Computed values

Crystal & Symmetry & Theory & Result \\
\hline
Sc2NbRu5Si2 & P4/mbm & r²SCAN & plasma frequency 2.65 eV; r.m.s. Fermi speed 3.30 ×10⁵ m/s; ρλ 24.9 ×10⁻¹⁶ Ω m²; minimum plasma energy ħω_p 2.04 eV; max. plasma freq. 3.57 eV; resistivity × MFP along the best axis 14.3 ×10⁻¹⁶ Ω m² \\
BaCa$_{3}$Pd & No. 107 & r2SCAN+rVV10 & plasma frequency 2.38 eV; r.m.s. Fermi speed 3.44 ×10⁵ m/s; ρλ 31.6 ×10⁻¹⁶ Ω m²; minimum plasma energy ħω_p 2.07 eV; max. plasma freq. 2.51 eV; resistivity × MFP along the best axis 28.5 ×10⁻¹⁶ Ω m² \\
GeP$_{4}$ & No. 14 & r²SCAN & plasma frequency 2.01 eV; r.m.s. Fermi speed 4.05 ×10⁵ m/s; ρλ 53.8 ×10⁻¹⁶ Ω m²; minimum plasma energy ħω_p 1.57 eV; max. plasma freq. 2.25 eV; resistivity × MFP along the best axis 44.1 ×10⁻¹⁶ Ω m² \\
Hf$_{2}$RhZn & No. 123 & r²SCAN & plasma frequency 4.32 eV; r.m.s. Fermi speed 4.44 ×10⁵ m/s; ρλ 12.6 ×10⁻¹⁶ Ω m²; minimum plasma energy ħω_p 3.96 eV; max. plasma freq. 4.97 eV; resistivity × MFP along the best axis 9.71 ×10⁻¹⁶ Ω m² \\
KCuTiTeSe$_{2}$ & No. 63 & r2SCAN+rVV10 & plasma frequency 1.05 eV; r.m.s. Fermi speed 3.27 ×10⁵ m/s; ρλ 156 ×10⁻¹⁶ Ω m²; minimum plasma energy ħω_p 0.07 eV; max. plasma freq. 1.45 eV; resistivity × MFP along the best axis 91.4 ×10⁻¹⁶ Ω m² \\
La$_{3}$Y$_{3}$Al$_{22}$ & No. 8 & r²SCAN & plasma frequency 3.43 eV; r.m.s. Fermi speed 5.69 ×10⁵ m/s; ρλ 26.7 ×10⁻¹⁶ Ω m²; minimum plasma energy ħω_p 3.30 eV; max. plasma freq. 3.50 eV; resistivity × MFP along the best axis 24.6 ×10⁻¹⁶ Ω m² \\
Dy4Ni10Ga21 & C2/m & r²SCAN & plasma frequency 3.64 eV; r.m.s. Fermi speed 5.21 ×10⁵ m/s; ρλ 20.5 ×10⁻¹⁶ Ω m²; minimum plasma energy ħω_p 1.76 eV; max. plasma freq. 5.55 eV; resistivity × MFP along the best axis 9.27 ×10⁻¹⁶ Ω m² \\
VMnRh4Ga2 & P4/mmm & r²SCAN & plasma frequency 2.23 eV; r.m.s. Fermi speed 2.59 ×10⁵ m/s; ρλ 32.8 ×10⁻¹⁶ Ω m²; minimum plasma energy ħω_p 2.13 eV; max. plasma freq. 2.27 eV; resistivity × MFP along the best axis 30.2 ×10⁻¹⁶ Ω m² \\
Th$_{2}$Co$_{2}$Au & No. 65 & r²SCAN & plasma frequency 4.08 eV; r.m.s. Fermi speed 3.79 ×10⁵ m/s; ρλ 12.4 ×10⁻¹⁶ Ω m²; minimum plasma energy ħω_p 3.07 eV; max. plasma freq. 4.55 eV; resistivity × MFP along the best axis 10.0 ×10⁻¹⁶ Ω m² \\
TiRhIrCu & No. 47 & r²SCAN & plasma frequency 4.27 eV; r.m.s. Fermi speed 3.44 ×10⁵ m/s; ρλ 10.5 ×10⁻¹⁶ Ω m²; minimum plasma energy ħω_p 3.24 eV; max. plasma freq. 4.90 eV; resistivity × MFP along the best axis 7.85 ×10⁻¹⁶ Ω m² \\
LaYCo & No. 8 & r²SCAN & plasma frequency 1.32 eV; r.m.s. Fermi speed 1.50 ×10⁵ m/s; ρλ 45.9 ×10⁻¹⁶ Ω m²; minimum plasma energy ħω_p 0.98 eV; max. plasma freq. 1.71 eV; resistivity × MFP along the best axis 30.3 ×10⁻¹⁶ Ω m² \\
Ce$_{6}$Mg$_{23}$C & No. 225 & r²SCAN & plasma frequency 1.60 eV; r.m.s. Fermi speed 1.97 ×10⁵ m/s; ρλ 43.6 ×10⁻¹⁶ Ω m²; transport spin polarization P$_{t}$ -1 % \\
Hf$_{3}$Ti$_{7}$Ga$_{3}$Sb$_{3}$ & No. 189 & r²SCAN & plasma frequency 2.14 eV; r.m.s. Fermi speed 2.55 ×10⁵ m/s; ρλ 28.6 ×10⁻¹⁶ Ω m²; minimum plasma energy ħω_p 1.87 eV; max. plasma freq. 2.60 eV; resistivity × MFP along the best axis 20.5 ×10⁻¹⁶ Ω m² \\
VPt12In3 & P4/mmm & r²SCAN & plasma frequency 3.33 eV; r.m.s. Fermi speed 3.02 ×10⁵ m/s; ρλ 14.6 ×10⁻¹⁶ Ω m²; minimum plasma energy ħω_p 2.62 eV; max. plasma freq. 3.63 eV; resistivity × MFP along the best axis 12.4 ×10⁻¹⁶ Ω m² \\
Y$_{3}$Ag$_{2}$Sn$_{4}$ & No. 12 & r²SCAN & plasma frequency 2.98 eV; r.m.s. Fermi speed 5.55 ×10⁵ m/s; ρλ 32.0 ×10⁻¹⁶ Ω m²; minimum plasma energy ħω_p 2.44 eV; max. plasma freq. 3.29 eV; resistivity × MFP along the best axis 27.5 ×10⁻¹⁶ Ω m² \\
Eu$_{2}$Sn$_{3}$O$_{8}$ & No. 12 & r²SCAN & plasma frequency 0.75 eV; r.m.s. Fermi speed 0.76 ×10⁵ m/s; ρλ 119 ×10⁻¹⁶ Ω m²; minimum plasma energy ħω_p 0.58 eV; max. plasma freq. 0.91 eV; resistivity × MFP along the best axis 82.6 ×10⁻¹⁶ Ω m² \\
Sc$_{3}$Ru$_{2}$Sn & No. 123 & r²SCAN & plasma frequency 4.49 eV; r.m.s. Fermi speed 6.40 ×10⁵ m/s; ρλ 16.2 ×10⁻¹⁶ Ω m²; minimum plasma energy ħω_p 3.85 eV; max. plasma freq. 4.78 eV; resistivity × MFP along the best axis 14.5 ×10⁻¹⁶ Ω m² \\
MnRu6Al5 & Cmmm & r²SCAN & plasma frequency 3.91 eV; r.m.s. Fermi speed 3.38 ×10⁵ m/s; ρλ 12.4 ×10⁻¹⁶ Ω m²; minimum plasma energy ħω_p 3.55 eV; max. plasma freq. 4.42 eV; resistivity × MFP along the best axis 9.79 ×10⁻¹⁶ Ω m² \\
La$_{6}$Bi$_{3}$As$_{2}$Te & No. 12 & r2SCAN+rVV10 & plasma frequency 2.51 eV; r.m.s. Fermi speed 5.80 ×10⁵ m/s; ρλ 46.4 ×10⁻¹⁶ Ω m²; minimum plasma energy ħω_p 2.17 eV; max. plasma freq. 2.76 eV; resistivity × MFP along the best axis 39.8 ×10⁻¹⁶ Ω m² \\
Sc3ZrPd4 & R-3m & r²SCAN & plasma frequency 4.91 eV; r.m.s. Fermi speed 4.78 ×10⁵ m/s; ρλ 10.6 ×10⁻¹⁶ Ω m²; minimum plasma energy ħω_p 4.60 eV; max. plasma freq. 5.06 eV; resistivity × MFP along the best axis 10.1 ×10⁻¹⁶ Ω m² \\
Cu$_{6}$ZnSn & No. 187 & r²SCAN & plasma frequency 7.32 eV; r.m.s. Fermi speed 9.28 ×10⁵ m/s; ρλ 9.06 ×10⁻¹⁶ Ω m²; minimum plasma energy ħω_p 6.88 eV; max. plasma freq. 8.14 eV; resistivity × MFP along the best axis 7.58 ×10⁻¹⁶ Ω m² \\
Y$_{2}$AuGe$_{3}$ & No. 69 & r²SCAN & plasma frequency 3.09 eV; r.m.s. Fermi speed 5.01 ×10⁵ m/s; ρλ 28.3 ×10⁻¹⁶ Ω m²; minimum plasma energy ħω_p 2.55 eV; max. plasma freq. 3.34 eV; resistivity × MFP along the best axis 24.7 ×10⁻¹⁶ Ω m² \\
VRh$_{2}$Pd & No. 123 & r²SCAN & plasma frequency 4.87 eV; r.m.s. Fermi speed 3.64 ×10⁵ m/s; ρλ 8.37 ×10⁻¹⁶ Ω m²; minimum plasma energy ħω_p 4.74 eV; max. plasma freq. 5.13 eV; resistivity × MFP along the best axis 7.59 ×10⁻¹⁶ Ω m² \\
LaAuZn2Ge & Imm2 & r²SCAN & plasma frequency 4.93 eV; r.m.s. Fermi speed 7.50 ×10⁵ m/s; ρλ 15.8 ×10⁻¹⁶ Ω m²; minimum plasma energy ħω_p 4.71 eV; max. plasma freq. 5.29 eV; resistivity × MFP along the best axis 14.1 ×10⁻¹⁶ Ω m² \\
Eu$_{3}$TaAs$_{3}$O & No. 62 & r2SCAN+rVV10 & plasma frequency 0.38 eV; r.m.s. Fermi speed 1.17 ×10⁵ m/s; ρλ 470 ×10⁻¹⁶ Ω m²; minimum plasma energy ħω_p 0.34 eV; max. plasma freq. 0.44 eV; resistivity × MFP along the best axis 357 ×10⁻¹⁶ Ω m² \\
CaY$_{2}$Pd & No. 123 & r²SCAN & plasma frequency 3.96 eV; r.m.s. Fermi speed 4.47 ×10⁵ m/s; ρλ 15.2 ×10⁻¹⁶ Ω m²; minimum plasma energy ħω_p 3.70 eV; max. plasma freq. 4.44 eV; resistivity × MFP along the best axis 12.9 ×10⁻¹⁶ Ω m² \\
Y$_{2}$Ru$_{3}$Sn$_{5}$ & No. 72 & r²SCAN & plasma frequency 1.36 eV; r.m.s. Fermi speed 2.60 ×10⁵ m/s; ρλ 74.4 ×10⁻¹⁶ Ω m²; minimum plasma energy ħω_p 0.99 eV; max. plasma freq. 1.61 eV; resistivity × MFP along the best axis 55.2 ×10⁻¹⁶ Ω m² \\
Pd$_{12}$Cu$_{6}$Ge & No. 148 & r²SCAN & plasma frequency 3.32 eV; r.m.s. Fermi speed 2.99 ×10⁵ m/s; ρλ 16.9 ×10⁻¹⁶ Ω m²; minimum plasma energy ħω_p 2.95 eV; max. plasma freq. 3.95 eV; resistivity × MFP along the best axis 12.4 ×10⁻¹⁶ Ω m² \\
Ti2CuSb3 & P-4m2 & r²SCAN & plasma frequency 3.50 eV; r.m.s. Fermi speed 3.88 ×10⁵ m/s; ρλ 17.4 ×10⁻¹⁶ Ω m²; minimum plasma energy ħω_p 1.75 eV; max. plasma freq. 4.10 eV; resistivity × MFP along the best axis 13.2 ×10⁻¹⁶ Ω m² \\
Sn4SbTe3 & I4/mmm & r2SCAN+rVV10 & plasma frequency 4.07 eV; r.m.s. Fermi speed 6.44 ×10⁵ m/s; ρλ 21.5 ×10⁻¹⁶ Ω m²; minimum plasma energy ħω_p 2.94 eV; max. plasma freq. 4.53 eV; resistivity × MFP along the best axis 17.3 ×10⁻¹⁶ Ω m² \\
rhombohedral Ir$_{3}$Te$_{8}$ & - & r2SCAN+rVV10 & plasma frequency 2.43 eV; r.m.s. Fermi speed 4.17 ×10⁵ m/s; ρλ 36.6 ×10⁻¹⁶ Ω m²; minimum plasma energy ħω_p 1.66 eV; max. plasma freq. 2.73 eV; resistivity × MFP along the best axis 29.6 ×10⁻¹⁶ Ω m² \\
Nb4SnB2As & P-6m2 & r²SCAN & plasma frequency 3.44 eV; r.m.s. Fermi speed 4.45 ×10⁵ m/s; ρλ 20.0 ×10⁻¹⁶ Ω m²; minimum plasma energy ħω_p 3.39 eV; max. plasma freq. 3.47 eV; resistivity × MFP along the best axis 18.8 ×10⁻¹⁶ Ω m² \\